Simulation summary

## NbNiSn (space group F-43m)
r²SCAN results
mean atomic volume: 17.8 Å³/atom